Compound; Symmetry; Functional; Result
MnNi5Sb; No. 123; r2SCAN meta-GGA; DOS(EF) 0.63 per eV per atom
LaPt2Ga; No. 194; r2SCAN meta-GGA; "real part ε1 of the complex permittivity for 633 nm light -2.8; imaginary part of the dielectric constant at a wavelength of 633 nm 9.5"
GeP2; No. 205; r2SCAN meta-GGA; formation energy 0.1 eV atom⁻¹
Na2Ra4W2O11; No. 38; r2SCAN meta-GGA; formation energy -2.7 eV atom⁻¹